First-principles data

HSE06 on r2SCAN geometries gives an O atom (bonded to 1 In and 2 Ga; 3.37 Å from the defect) at interstitial H (charge +1; as a hydroxyl; nearest metals Ga at 2.5 Å, Ga at 2.5 Å, Zn at 2.6 Å, In at 2.9 Å and In at 3.2 Å) in amorphous InGaZnO4 of low density (4.75 g/cm³) (remark: such values missed their lab check; a learned potential made the glass; the structure isn't a minimum in HSE06) a quadrupole coupling C_Q of ¹⁷O of 5.52 MHz.
HSE06-D3(BJ)//r2SCAN+rVV10 gives the reaction O-H* + MoF6 → O-MoF5* + HF (with that O pulled off the surface) on a-HfO2 (6.7 OH/nm²) (supercell area of 1.19 nm²) (remark: r2SCAN+rVV10 missed its lab check on barriers; a higher saddle may lie on the way; a lower path may exist; includes a rearrangement of the surface; one patch of a glass that a learned potential made; other bonds change too) an activation barrier (from the adsorbed state) of 0.90 eV.
HSE06-D3(BJ)//r2SCAN+rVV10 gives the etch step (*O)SiF3 + ClF3(g) → *OClF2 + SiF4(g) (ClF3 breaking the last Si-O back bond; once the site has reacted with 1 HF) on a-SiO2 with 4.1 F atoms/nm² (initial d(Si-F) = 1.56, 1.57, 1.57 Å and d(Si-O) = 1.61 Å at the reacting Si, 1.61 Å bond broken, cell area 1.45 nm²) (remark: not checked against measurements; one patch of a glass that a learned potential made; one site of one small amorphous model; the surface is metastable, as it has a lower form) an adsorption energy before reaction (negative if bound) of -0.16 eV and a reaction energy (from the separated reactants to the separated products, at the best site found) of -0.55 eV.
harmonic transition-state theory on rev-vdW-DF2 gives the reaction Ru(acac)* → Ru* + acac* on Ru(10-11) (acac: acetylacetonate) (remark: this method missed its lab check on barriers; the barrier may be too low, as DFT didn't follow the whole path) a log10 of the backward rate constant in s⁻¹ (300 °C, per site at unit coverages) of 4.9.